Task: estimate the DFT-PBEsol result for monoclinic Y2Ga3ScN6 in #5 (remark: doubtful: the cell and its end members may not have kept one structure).
Answer: ΔE_mix vs. C2/m Y5ScN6 and C2/m Ga5ScN6 91.01 meV per atom